## Co2Pd4NiPt (Pm)
r2SCAN meta-GGA results
net magnetization: 0.80 Bohr magnetons per atom

## UAg2Tl2Se4 (C2/m), (010) surface, 4.2 Å film
HSE06 hybrid DFT results
net magnetization: 0.22 Bohr magnetons per atom

## monoclinic IrBa3O6 (C2/m, monoclinic)
r2SCAN meta-GGA results
net magnetization: 0.30 Bohr magnetons per atom

## rhombohedral AlPrH6(11-20) surface (R-3m, rhombohedral), t_film = 9.4 Å
DFT (PBEsol) results
net magnetization: 0.25 Bohr magnetons per atom

## SrLaCoH6 (F-43m), (110) surface, 5.1 Å film
PBEsol+SOC results
net magnetization: 0.06 Bohr magnetons per atom

## orthorhombic Ni12Co5Fe (Cmmm, orthorhombic)
r2SCAN meta-GGA results
net magnetization: 1.13 Bohr magnetons per atom

## orthorhombic NiPt6Co2(010) surface (Fmmm, orthorhombic), t_film = 22.5 Å
BEEF-vdW results
net magnetization: 0.77 Bohr magnetons per atom

## tetragonal VSiSb(100) surface (P4/nmm, tetragonal), t_film = 7.0 Å
r²SCAN+rVV10 results
net magnetization: 0.33 Bohr magnetons per atom